amorphous InGaZnO4 with 6.9 OH per nm², gain peak (mostly the O-H stretch of hydrogen-bonded OH bonded to Ga and In) in the infrared difference spectrum (after less before, reacting groups only, field normal to the surface, 20 cm-1 line width) of the step O-H* + O-AlCl2* → (O)2AlCl* + HCl (earlier: AlCl3 monomer binds at O-H and loses Cl as HCl), 1.2 nm² cell by r2SCAN+rVV10 (remark: not checked against measurements; one small patch, and a learned potential made the glass; other bonds also changed, which the equation doesn't show; the product may have lower forms) → infrared intensity gained (per cell, as that of one line of the same height) 39 km/mol
alpha-cristobalite SiO2 (101) surface carrying 4.9 × 10¹⁴ single silanols/cm², gain peak (mostly the C-O stretch of O bonded to C and Hf) in the infrared difference spectrum (after less before, reacting groups only, field normal to the surface, 20 cm-1 line width) of the step O-H* + Hf(OiPr)4 → O-Hf(OiPr)3* + iPrOH, 1.6 nm² surface cell by r2SCAN+rVV10 (remark: not checked against measurements; the product may have lower forms) → infrared intensity gained (per cell, as that of one line of the same height) 13 km/mol
aminated monoclinic HfO2(001), with 3.8 bridging NH2 and 3.8 bridging OH per nm², gain peak (mostly the bend of NH bonded to two Hf and Si) in the infrared difference spectrum (after less before, reacting groups only, field normal to the surface, 20 cm-1 line width) of the step N-H* + SiMe3(NMe2) → N-SiMe3* + HNMe2, 1.1 nm² cell by r2SCAN+rVV10 (remark: not checked against measurements; the product may have lower forms) → infrared intensity gained (per cell, as that of one line of the same height) 32 km/mol
β-Si3N4(0001) with surface densities of 6.0 nm⁻² for NH2 and 6.0 nm⁻² for NH, gain peak (mostly the twist of NH2 bonded to two Si) in the infrared difference spectrum (after less before, reacting groups only, field normal to the surface, 20 cm-1 line width) of the step N-MoF5* + NH3 → N-MoF4(NH2)* + HF (earlier: MoF6 binds at N-H and loses F as HF; one surface proton had also moved), 1.5 nm² surface cell by r2SCAN+rVV10 (remark: not checked against measurements; the product may have lower forms) → infrared intensity gained (per cell, as that of one line of the same height) 30 km/mol
MgO(111) surface carrying 13.1 bridging OH groups per nm², gain peak (mostly the O-H stretch of hydrogen-bonded OH bonded to three Mg; the higher in wavenumber of 2 such) in the infrared difference spectrum (after less before, reacting groups only, field normal to the surface, 20 cm-1 line width) of the step O-H* + Hf(NMe2)4 → O-Hf(NMe2)3* + HNMe2, 0.9 nm² surface cell by r2SCAN+rVV10 (remark: not checked against measurements; the product may have lower forms) → infrared intensity gained (per cell, as that of one line of the same height) 94 km/mol
bare W(110), gain peak (mostly the umbrella of CH3 bonded to Si and W) in the infrared difference spectrum (after less before, reacting groups only, field normal to the surface, 20 cm-1 line width) of the step SiMe3(NMe2) → SiMe3* + NMe2*, 1.1 nm² cell by r2SCAN+rVV10 (remark: not checked against measurements; the product may have lower forms) → infrared intensity gained (per cell, as that of one line of the same height) 2.1 km/mol
Si(001)-(2×1):H surface (termination intact outside the sites involved), gain peak (mostly the Ge-H stretch of GeH bonded to Ge and two Si) in the infrared difference spectrum (after less before, reacting groups only, field normal to the surface, 20 cm-1 line width) of the step NH3(g) → NH2* + H* (at the two atoms of one dimer (bare Ge and bare Ge)), 2.4 nm² surface cell by r2SCAN+rVV10 (remark: not checked against measurements; the product may have lower forms) → infrared intensity gained (per cell, as that of one line of the same height) 23 km/mol